Simulation summary

| Compound | Space group | Case | Theory | Calculated gap between filled and empty levels [eV] |
|---|---|---|---|---|
| Sr₄HgSn₂ | R3̄m | point defect Al_Sn, substitution level 1/8 | r²SCAN | 0.000 |
| K₂CdSn | Cmcm | point defect Cuᵢ[0], supercell of 32 atoms | PBEsol | 0.000 |